* OH-terminated α-cristobalite SiO2(101) with 4.9 single Si-OH groups per nm², band of the symmetric Mo-Cl stretch of Cl bonded to Mo (one mode per cell) at the reacting site before the step O-MoCl4* + N2H4 → O-MoCl3(NHNH2)* + HCl (earlier: MoCl5 binds at O-H and loses Cl as HCl), computational cell 1.6 nm² in area: r2SCAN+rVV10 (remark: such values missed their lab check in r2SCAN+rVV10) ω_harm 401 cm-1, harmonic frequency with H replaced by D 402 cm-1